Calculated properties

When an In atom (bonded to 5 O; 3.72 Å from the defect) at interstitial H (charge -1; as H on metal; nearest metals In at 1.8 Å, In at 2.0 Å, Ga at 3.2 Å, Zn at 3.3 Å and Ga at 3.5 Å) in amorphous oxide with a metal composition of In:Ga:Zn = 3:1:1 is calculated with r2SCAN meta-GGA (remark: not checked against measurements; a learned potential made the glass; usually not the lowest form at this charge; without the cell's charged background, about 0.2 eV higher per unit of positive charge; with the core hole its sign may differ), the initial-state In 1s binding-energy shift (relative to its element's mean in the defect-free film) is -0.11 eV and the initial-state In 1s binding-energy shift (relative to the same atom without the defect) is 0.00 eV.
We ran transition-state theory with Eckart tunneling on PW6B95-D3(BJ)//ωB97X-D3(BJ) on the protolytic elimination of HBr from BBr₃ + PH₃ to form BBr₂PH₂ in the gas phase (remark: the same calculation in ωB97M-V missed its lab check on rates) and found that its log10 of the rate constant in cm³ molecule⁻¹ s⁻¹ (100 °C, high-pressure limit) is -27.4, its log10 of the rate constant in cm³ molecule⁻¹ s⁻¹ (200 °C, high-pressure limit) is -24.3, its log10 of the rate constant in cm³ molecule⁻¹ s⁻¹ (300 °C, high-pressure limit) is -22.3 and its log10 of the rate constant in cm³ molecule⁻¹ s⁻¹ (400 °C, high-pressure limit) is -20.8.
We ran LAK on r2SCAN geometries on an In atom (bonded to 4 O and 1 H; to 6 O without the defect; 1.77 Å from the defect) at an O vacancy holding one H (charge -1; as H on metal; the missing O was bonded to 3 In and 2 Zn; nearest metals In at 1.8 Å, Zn at 2.1 Å, In at 2.3 Å, In at 2.8 Å and Zn at 2.9 Å) in amorphous indium zinc oxide with an atomic In:Zn ratio of 1:2 (remark: such values missed their lab check, which had only other elements; a learned potential made the glass; it may ionize in a larger cell; metals trap two of the electrons, and in HSE06 such forms are almost never as stable as charge +1) and found that its quadrupole coupling C_Q of ¹¹⁵In is -386 MHz.
We ran r2SCAN on HSE06 geometries on the Ru_Si defect in 4H-SiC (4H polytype, charge +1, spin 1/2, on the hexagonal site of Si, about C1 symmetry, nucleus: Si with 4 C at 1.88 to 1.91 Å, 3.1 Å from the atom with the most spin) (remark: sensitive to the k-mesh) and found that its net spin on the atom (in its Voronoi cell) is 0.020 electrons.
We ran r2SCAN ΔSCF on HSE06 geometries on a Si atom (bonded to 1 H at 1.46 Å and 3 O at 1.62 to 1.64 Å; bonded to the added H; 2.0 Å into the amorphous SiO2 from the interface) at interstitial H (charge 0; spin moment 1 μB; 1.8 Å into the amorphous SiO2 from the interface) in a stack of SiO₂ on (001)-oriented Si₀.₅Ge₀.₅ strained to match the silicon lattice (remark: atoms' shifts narrowly missed their lab check; one small model of the interface; the alloy is an ordered stand-in; the mean of any spin-split line; the frozen core made Si's shifts 12% too large in test molecules; includes this model's interface dipole) and found that its core-level Si 2p binding-energy shift (relative to the mean line inside the Si0.5Ge0.5 without the defect) is 3.31 eV.
We ran r2SCAN meta-GGA on an In atom (bonded to 5 O; 3.65 Å from the defect) at an O vacancy with one H 3.8 Å away (charge -1; as H on metal; the missing O was bonded to 3 In and 1 Zn; the metals nearest to the vacant site are Zn at 1.8 Å, In at 1.8 Å, In at 2.2 Å, Zn at 2.9 Å and In at 3.2 Å) in amorphous In-Zn oxide (In:Zn = 2:1) (remark: such values missed their lab check, which had only other elements; a learned potential made the glass; it may ionize in a larger cell; metals trap two of the electrons, and in HSE06 such forms are almost never as stable as charge +1) and found that its quadrupole coupling C_Q of ¹¹⁵In is 204 MHz and its field-gradient asymmetry η is 0.86.
When the breaking of the W-O bond in a cluster model of WO₃, WO₂(OH)-OWO₂OH, on reaction with HBr in the aqueous phase (extra explicit H2O: 3, etchant: 1 M and pre-associated, path: alternative to the lowest found, first step: metal binds the incoming group) is calculated with LC-ωPBE-D3(BJ)/SMD//B3LYP-D4 (remark: this method missed its lab check; the metal has fewer neighbors than in many solids, so may react far more easily than its film; the metal may hold too few waters; ωB97M-V's barriers on metals are below measured ones; forms with a further bridge, which can be much lower, were left out), the Gibbs energy barrier at 25 °C (largest rise from the reactants or any minimum reached first) is 60.8 kJ/mol.
We ran HSE06 hybrid DFT on the Y_Zr-Nb_Zr complex in monoclinic ZrO₂ (#14) (charge -1, spin 1/2, about C1 symmetry, nucleus: Y with 7 O at 2.18 to 2.37 Å, part of the defect, 3.33 Å from the atom with the most spin) and found that its net spin on the atom (in its Voronoi cell) is 0.000 electrons.
When orthorhombic antipolar Hf₀.₅Zr₀.₅O₂ (space group No. 61, Pbca) containing titanium on 12.5% of its cation sites (in-plane lattice fixed to the polar phase's (111) plane at 0% biaxial strain, most stable orientation of this phase, one Hf₁₄Zr₁₄Ti₄O₆₄ special quasirandom structure) is calculated with DFT (PBEsol) (remark: not checked against measurements), the energy relative to the polar Pca21 film is -8.2 meV per formula unit.
When the H-transfer step from adsorbed CHCHCHC to the Rh(100) surface, CHCHCHC* → CCHCHC* + H* is calculated with harmonic transition-state theory on RPBE//rev-vdW-DF2, the log10 of the forward rate constant in s⁻¹ (200 °C) is 10.6, the log10 of the forward rate constant in s⁻¹ (300 °C) is 11.1, the log10 of the forward rate constant in s⁻¹ (400 °C) is 11.5 and the log10 of the backward rate constant in s⁻¹ (300 °C, per site at unit coverages) is 6.9.
When amorphous solid Ti₃₀Si₄₅N₂₅ (melt-and-quench method) is calculated with LDA on PBEsol geometries (remark: a learned potential made the glass), the density of states at the Fermi level is 0.46 states/(eV atom).
When the Arᵢ defect in Pd (#225) (most stable position, referenced to gas-phase Ar) is calculated with RPBE on rescaled r2SCAN geometries (remark: not checked against measurements; run without spin, though r2SCAN would give the crystal moments; the small cell strains the interstitial, raising its energy), the solution energy (without zero-point energy) is 8.20 eV and the solution energy (with zero-point energy from r2SCAN) is 8.23 eV.
When the Cᵢ defect in Mo₃Si (#223) (lowest-energy site, C coordinated by 1 Si and 1 Mo, C from CH₄ with H₂ as by-product) is calculated with RPBE on rescaled r2SCAN geometries (remark: not checked against measurements), the solution energy (without zero-point energy) is 4.80 eV and the solution energy (with zero-point energy from r2SCAN) is 4.25 eV.
We ran r2SCAN+rVV10 on a 6-layer stack of WS2 in AbA BcB AbA CaC AbA BcB stacking (sites lettered from the bottom, anions in capitals) (remark: not checked against measurements) and found that its mean electrostatic potential at layer 2's atoms minus layer 1's (from the bottom) is -45.6 mV, its electron transfer upward from layer 1 to layer 2 is 1.65 ×10¹² cm⁻², its mean electrostatic potential at layer 3's atoms minus layer 2's (from the bottom) is 54.7 mV, its electron transfer upward from layer 2 to layer 3 is -1.71 ×10¹² cm⁻², its mean electrostatic potential at layer 4's atoms minus layer 3's (from the bottom) is 54.9 mV and its electron transfer upward from layer 3 to layer 4 is -1.72 ×10¹² cm⁻².
When the band of the bend of OH bonded to Ga (the higher in wavenumber of 2 such; one mode per cell) at the reacting site after the step O-H* + SiMe3(NMe2) → O-SiMe3* + HNMe2 on OH/H-terminated GaAs(110) (one OH on each surface Ga, one H on each surface As) (in-plane cell area of 1.4 nm²) is calculated with DFT (PBEsol) (remark: not checked against measurements; the product may have lower forms; rough, from few k-points), the infrared intensity (per cell, summed over both in-plane directions) is 190 km/mol.
When the reaction Ti(CH3)2Cp2* → Ti(CH3)2(Cp)* + (Cp)* on Si-terminated C54-TiSi2(111) precovered with 3.9 N(CH3)2 per nm² (in-plane cell area 1.82 nm²) is calculated with RPBE//rev-vdW-DF2 (remark: the search may have missed a lower arrangement of the layer; a lower path may have been missed; only an estimate, as no saddle converged), the energy of the transition state relative to the gas-phase reactant is 3.37 eV.
When a free-standing (111) slab of polar orthorhombic (Pca21) ZrO₂ with 6 cation layers (polar axis c, with 1 × (OH⁻ added on the positive face and H⁺ added on the negative face), doped with 1 La for Zr and 1 interstitial H per 46 Å² cell, dopants in the middle layers) is calculated with LDA on r2SCAN+rVV10 geometries (remark: not checked against measurements; sensitive to the arrangement of H; its sign can depend on which middle layer the dopants took), the change on doping in the vacuum-level step (polarization's positive face minus polarization's negative face) is -0.13 eV.
We ran HSE06 on r2SCAN geometries on an O atom (bonded to 2 In and 2 Zn; 3.68 Å from the defect) (the higher in coupling of 2 such) at interstitial H (charge -1; as a hydroxyl; nearest metals Zn at 2.5 Å, Zn at 2.8 Å, In at 2.8 Å, In at 2.8 Å and Zn at 2.8 Å) in amorphous In-Ga-Zn oxide (In:Ga:Zn = 5:1:3) (remark: such values missed their lab check; a learned potential made the glass; it may ionize in a larger cell; metals trap two of the electrons, and in HSE06 such forms are almost never as stable as charge +1; includes a lasting rearrangement of the glass; the sign means little, as η is near 1) and found that its quadrupole coupling C_Q of ¹⁷O is 2.56 MHz.
We ran CCSD(T)//ωB97X-D3(BJ) on the gas-phase dissociative electron attachment e⁻ + Mg(EtCp)(OH) → Mg(OH) + EtCp⁻ (remark: not checked against measurements) and found that its thermochemical threshold energy at 0 K is 1.79 eV.
We ran r2SCAN+rVV10 on one Nb atom on free-standing monolayer 1H-MoTe2 with one Te vacancy in the upper face (where it lands from above, in a periodic sheet of 62 atoms) and found that its highest filled level relative to the vacuum (on the atom's side) is -4.41 eV and its lowest empty level relative to the vacuum (on the atom's side) is -3.86 eV.
We ran r2SCAN on r2SCAN+rVV10 geometries on a Cl atom (bonded to Si, and to Zn of the surface) of intact adsorbed SiMe3Cl on wurtzite ZnO(101̄0) bearing 11.9 F per nm² after fluorination (0.75 nm⁻² coverage) (remark: the surface is metastable, as it has a lower form; at best metastable, as a reacted form is lower; a bond of the surface opens) and found that its Bader charge of Cl (ground state) is -0.71 e, its Bader charge of Cl (with the core hole, counting its charge) is 0.01 e and its adsorbate's gain of Bader electrons with the core hole (which overstates the charge transfer) is 0.14.
We ran HSE06 hybrid DFT on the Re_Cd defect in cubic CdTe (M_tot = 0 μ_B at q = +1, M_tot = 1 μ_B at q = 0, metastable state at q = 0) (remark: a lower electronic state was found; such values missed their lab check) and found that its emission width at 0 K (hole capture at charge 0) is 0.12 eV.
When interstitial Ir in a-SiOₓ with stoichiometry parameter x = 1.5 (ensemble mean over amorphous models, lowest-energy site in each) is calculated with HSE06 on r2SCAN geometries (remark: not checked against measurements; the glass is a bond-switching model), the transition level above valence band (+1/0) is 1.54 eV and the transition level above valence band (0/-1) is 2.09 eV.
When the Y_Zr-N_O complex in zircon (ZrSiO₄) (most stable configuration of each charge state) is calculated with r2SCAN meta-GGA (remark: the pair may not be bound; not checked against measurements), the transition level above valence band (-1/-2) is 2.16 eV, the pressure coefficient of the transition level's height above the valence band (-1/-2) is 9 meV/GPa and the pressure coefficient of the transition level's depth below the conduction band (-1/-2) is 18 meV/GPa.
When a Ga atom (bonded to 4 O; to 5 O without the defect; 2.65 Å from the defect) at an O vacancy (charge +2; the missing O was bonded to 3 Ga; nearest metals Ga at 2.1 Å, Ga at 2.3 Å, Ga at 2.7 Å, Ga at 2.7 Å and Ga at 3.8 Å) in amorphous indium gallium oxide with an atomic In:Ga ratio of 1:5 is calculated with HSE06 on r2SCAN geometries (remark: such values missed their lab check; a learned potential made the glass), the quadrupole coupling C_Q of ⁷¹Ga is 21.5 MHz.
When adsorbed SiH₃Cl → adsorbed SiH₂Cl + adsorbed H on Ni/Si-terminated NiSi(111) bearing 1.3 iPr-amd ligands per nm² (1.54 nm² cell, iPr-amd: N,N'-diisopropylacetamidinate) is calculated with optB88-vdW//rev-vdW-DF2 (remark: the same calculation in rev-vdW-DF2 missed its lab check on clean surfaces' barriers; getting through the layer probably has a higher barrier; no saddle, as the path falls straight to the products), the energy of the proposed path's top above the separately adsorbed products is 1.29 eV and the energy of the proposed path's top relative to the gas-phase reactant is -0.29 eV.
When interstitial F in CoSi2 (Fm-3m) (another low site, F next to 2 Si, host Co displaced off the lattice sites, 1.07 Å from the nearest ideal Co site) is calculated with r2SCAN meta-GGA, the Bader charge of F is -0.98 e and the Bader volume of F is 10.3 Å³.
When Fe_In at the In core of the 30° Shockley partial dislocation in InP (#216) (Burgers vector 1/6⟨112⟩, line along ⟨110⟩, glide plane (111), core structure: glide set, with its core atoms paired along the line, one defect per 16.7 Å of line) is calculated with r2SCAN meta-GGA (remark: not checked against measurements; includes the potential of a charged line, which depends on the cell), the transition level above the bulk valence band (+1/0, at the core) is 0.95 eV.
We ran HSE06 on r2SCAN+rVV10 geometries on the antipolar Pbca phase of Hf₀.₅Zr₀.₅O₂ with Sc and P substituted on 9.38% and 9.38% of the cation sites, respectively (no applied stress, one SQS realization with cell contents Hf₁₃Zr₁₃Sc₃P₃O₆₄) (remark: not checked against measurements) and found that its highest filled level relative to the polar Pca21 phase's (aligned at the anions) is 0.09 eV and its lowest empty level relative to the polar Pca21 phase's (aligned at the anions) is -0.18 eV.
We ran binary-encounter-Bethe (BEB) theory on Hartree-Fock orbitals with an ωB97M-V threshold on gaseous PbCl2 (name: lead dichloride) (remark: this method missed its lab check; too low, as an outer core shell is left out) and found that its peak total electron-impact ionization cross section is 10.5 Å².
We ran DD-r2SCAN on the Zr_La-Sr_La complex in A-type La₂O₃ (most stable configuration of each charge state) (remark: not checked against measurements) and found that its relaxation volume (charge 0) is -6.2 Å³, its slope of the formation energy with tensile biaxial strain in the (001) plane (charge 0) is 105 meV/%, its slope of the formation energy with tensile strain under uniaxial stress along [100] (charge 0, minimum over orientations) is -20 meV/% and its slope of the formation energy with tensile strain under uniaxial stress along [100] (charge 0, maximum over orientations) is 41 meV/%.
We ran HSE06 on r2SCAN geometries on an O atom (bonded to 2 In and 1 Zn; 2.46 Å from the defect) at an O vacancy with two H 3.6 and 3.9 Å away (charge +2; as one H on metal and a hydroxyl; the missing O was bonded to 1 In and 3 Zn; the metals nearest to the vacant site are Zn at 1.7 Å, Zn at 2.2 Å, Zn at 2.2 Å, In at 2.5 Å and Zn at 3.0 Å) in amorphous oxide with a metal composition of In:Ga:Zn = 2:1:3 (remark: such values missed their lab check; a learned potential made the glass) and found that its quadrupole coupling C_Q of ¹⁷O is 5.67 MHz.